rigid-ion Morse (force field) run on Mg6TiO8 in Fm-3m finished: lowest optical phonon at the zone centre (negative if imaginary) = 156.1 cm⁻¹
MACE-MPA-0 (machine-learned potential) run on Ru4Ni5 in I4/mmm finished: lowest optical phonon at the zone centre (negative if imaginary) = 117.0 cm⁻¹
DFT (PBEsol) run on SrY2Cl8 in P4/mmm finished: lowest optical phonon at the zone centre (negative if imaginary) = -51.49 cm⁻¹
PET-OMat-S (machine-learned potential) run on Fe3Co2Pt4Ni3 in P2/m finished: lowest optical phonon at the zone centre (negative if imaginary) = 74.22 cm⁻¹
MACE-MPA-0 (machine-learned potential) run on LiNbSe3 in R-3 finished: lowest optical phonon at the zone centre (negative if imaginary) = 29.56 cm⁻¹
HSE06+D3 run on rhombohedral S in R-3, at 1 GPa finished: lowest optical phonon at the zone centre (negative if imaginary) = 85.33 cm⁻¹
MACE-MPA-0 (machine-learned potential) run on SrSn2NiF8 in P2/m finished: lowest optical phonon at the zone centre (negative if imaginary) = -126.3 cm⁻¹
PET-OMAD-S (machine-learned potential) run on BaAgIn6 in P4/mmm finished: lowest optical phonon at the zone centre (negative if imaginary) = 19.76 cm⁻¹
optPBE-vdW run on Hg2CdSTe2 in I-4m2 finished: lowest optical phonon at the zone centre (negative if imaginary) = 14.19 cm⁻¹
r2SCAN meta-GGA run on SrCd2As2 in P-3m1, +1.6% uniaxial strain along [0001] finished: lowest optical phonon at the zone centre (negative if imaginary) = 60.39 cm⁻¹
MACE-MPA-0 (machine-learned potential) run on MgCdZn2O4 in R3m finished: lowest optical phonon at the zone centre (negative if imaginary) = 46.30 cm⁻¹
SevenNet-l3i5 (machine-learned potential) run on InAl3NSb3 in R3m finished: lowest optical phonon at the zone centre (negative if imaginary) = 36.73 cm⁻¹